1. tetragonal TiAl3 (titanium trialuminide) (space group I4/mmm, #139), boron hopping between interstitial positions: r2SCAN+rVV10 on rescaled r2SCAN geometries (remark: not checked against measurements) activation energy for migration in the (001) plane neglecting zero-point energy 1.46 eV, ZPE-corrected (001) in-plane migration barrier (ZPE from r2SCAN) 1.44 eV
2. Ru2Al3 (space group I4/mmm), F migration by the interstitial mechanism: r²SCAN (remark: not checked against measurements; the barrier differs much at the rougher settings that chose the path) activation energy for migration in the (001) plane neglecting zero-point energy 0.59 eV, Em in the (001) plane (incl. ZPE) 0.59 eV
3. tetragonal AlN2Ti (space group I41/amd, #141), oxygen hopping between interstitial positions, resting state: O_N + kicked-out N: PBEsol on rescaled r2SCAN geometries (remark: not checked against measurements; by separate channels that join only at a higher energy) activation energy for migration in the (001) plane neglecting zero-point energy 2.47 eV, ZPE-corrected (001) in-plane migration barrier (ZPE from r2SCAN) 2.46 eV
4. orthorhombic TiSi2 (titanium disilicide) (space group Fddd, #70), hydrogen hopping between interstitial positions, a shortest, b intermediate, c longest: r2SCAN+rVV10 on rescaled r2SCAN geometries (remark: not checked against measurements) activation energy for migration in the (001) plane neglecting zero-point energy 0.39 eV, ZPE-corrected (001) in-plane migration barrier (ZPE from r2SCAN) 0.37 eV
5. Ti2AlC (space group P63/mmc), H migration by the interstitial mechanism: RPBE on rescaled r2SCAN geometries (remark: not checked against measurements) activation energy for migration in the (001) plane neglecting zero-point energy 0.35 eV, ZPE-corrected (001) in-plane migration barrier (ZPE from r2SCAN) 0.30 eV